Simulation summary

ferromagnetic Ni(111) with one Ni atom at a depth of 2.0 Å replaced by O, relaxed O position: off-site
functional: RPBE on rescaled rev-vdW-DF2 geometries
remark: the same calculation in rev-vdW-DF2 missed its lab check on pure metals; metastable, as the impurity lies over 1 eV lower away from the site
reaction energy for replacing one Ni with O, consuming H₂O(g) and forming H₂(g) and ferromagnetic Ni(s): 3.12 eV
solute segregation energy (zero at the corresponding site 4.0 Å deep, negative where this site is more stable): -0.23 eV